DFT results

Formula  Symmetry  Functional  Remark  Result
NiPt8  #139  r²SCAN  -  elongation of the equilibrium shape 1.03; flatness of the equilibrium shape 1; share of the equilibrium shape on its main form of face 45 %; mean surface energy of the equilibrium shape 1.821 J/m²; formation energy of a 5 nm particle 0.167 eV per atom; sphericity of the equilibrium shape 0.95
Al3O3N(11-23) surface  #166  r2SCAN+rVV10  may be polar  surface energy 2.7 J/m²